| formula | symmetry | functional | remark | mixing energy relative to Ti2N2O and Zr2N2O in the C2/m structure [meV/atom] |
|---|---|---|---|---|
| ZrTi3N4O2 | Cm, no. 8 | MACE-MPA-0 (machine-learned potential) | doubtful: the cell and its end members may not have kept one structure | 4.636 |